DFT results

Crystal & System & Functional & Remark & ⁷¹Ga quadrupolar coupling constant C_Q [MHz] \\
\hline
low-density a-InGaZnO₄ model with ρ = 5.53 g·cm⁻³ & Ga atom (bonded to 4 O; 3.70 Å from the defect) at interstitial H (charge -1; as H on metal; nearest metals Ga at 1.5 Å, Ga at 2.5 Å, Ga at 2.6 Å, Zn at 3.2 Å and Ga at 3.4 Å) & LAK on r2SCAN geometries & such values missed their lab check; a learned potential made the glass; usually not the lowest form at this charge; includes a lasting rearrangement of the glass & 16.8 \\